DFT results

formula & symmetry & system & theory & harmonic wavenumber for a supercell of 64 lattice sites with single-k-point sampling [cm⁻¹] \\
\hline
diamond cubic Si & Fd-3m & Pd on Si's site next to interstitial H, charge 0, C1 symmetry, local vibrational mode: the highest of 2, mainly a stretch of Pd-H & HSE06 at r²SCAN's lattice & 1641 \\